First-principles data

At the PBEsol level, neutral V_{B} in ditungsten boride (I4/mcm, #140) (24-atom simulation cell) shows a density of electronic states g(E) within roughly 0.4 eV on either side of the Fermi level of 0.530 states/eV per atom.
At the optPBE-vdW level, neutral V_{C} in Y₆C₂N (C2/m, #12) (36-atom simulation cell) (remark: doubtful: the average over energy may be far from the value at the Fermi level itself, and can even change the other way) shows a density of electronic states g(E) within roughly 0.4 eV on either side of the Fermi level of 0.871 states/eV per atom.
According to HSE06, Sc₂IrPt₃ (R3̄m, #166) has a density of electronic states g(E) within roughly 0.4 eV on either side of the Fermi level of 0.732 states/eV per atom, a Hill-averaged shear modulus GH of 80.24 GPa, a polycrystalline Young's modulus (Hill) of 213.1 GPa, an elastic stiffness constant C11 of 338.0 GPa, an elastic stiffness constant C12 of 163.2 GPa and an elastic stiffness constant C13 of 130.1 GPa.
At the SCAN+rVV10 level, neutral V_{As} in AsP (P3m1, #156) (36-atom simulation cell) shows a density of electronic states g(E) within roughly 0.4 eV on either side of the Fermi level of 0.203 states/eV per atom.
According to LDA, Ti6SnPb (F4132) has a density of electronic states g(E) within roughly 0.4 eV on either side of the Fermi level of 1.449 states/eV per atom.
At the HSE06 level, neutral V_{Ba} (3-fold site) in Ba₈RhAu₄ (R3̄m, #166) (26-atom simulation cell) shows a density of electronic states g(E) within roughly 0.4 eV on either side of the Fermi level of 0.604 states/eV per atom.
According to PBEsol, Pt_{Pd} in TiPd₂In (Fm3̄m, #225) (1 in every 16 substituted) has a density of electronic states g(E) within roughly 0.4 eV on either side of the Fermi level of 0.756 states/eV per atom.
According to r2SCAN+D3(BJ)-ATM, C_{O} in Zr₆NO (R32, #155) (1 in every 4 substituted) has a density of electronic states g(E) within roughly 0.4 eV on either side of the Fermi level of 0.681 states/eV per atom.